First-principles data

Compound; Symmetry; Method; Tuned short-range exact-exchange mixing parameter [%]; Spread of the Wannier function used for tuning [Å²]
BiRbOSe; P4/nmm; an optimally tuned hybrid (PBE-based); 26.0; 3.40
MgAcGeH; P-6m2; an optimally tuned hybrid (PBE-based); 16.0; 5.57
Rb2AgPdCl5; P4/mmm; an optimally tuned hybrid (PBE-based); 25.5; 1.01
In3LuSr2O8; Pmn2_1; an optimally tuned hybrid (PBE-based); 24.6; 1.17
Rb2Sn2O3; R-3m; an optimally tuned hybrid (PBE-based); 39.9; 4.11
VMoO6H; P1; an optimally tuned hybrid (PBE-based); 28.8; 0.92
Cr2YNaO8; I-4m2; an optimally tuned hybrid (PBE-based); 20.1; 1.04
cubic perovskite cesium lead tribromide; -; an optimally tuned hybrid (PBE-based); 44.1; 1.89
elpasolite ScKCs2Cl6; -; an optimally tuned hybrid (PBE-based); 46.8; 6.23
Rb2H2O; Cm; an optimally tuned hybrid (PBE-based); 41.9; 2.26
Tl2Cr2O7; C2/c; an optimally tuned hybrid (PBE-based); 53.0; 2.51
KInTe2; I4/mcm; an optimally tuned hybrid (PBE-based); 32.8; 2.90
Rb2O; Pnma; an optimally tuned hybrid (PBE-based); 22.3; 1.77
Hg3Sb2Se6; I-43m; an optimally tuned hybrid (PBE-based); 23.6; 3.91
SrPbS2; P4/mmm; an optimally tuned hybrid (PBE-based); 29.3; 3.83
ordered K0.5Na0.5IO3; R3; an optimally tuned hybrid (PBE-based); 28.7; 2.38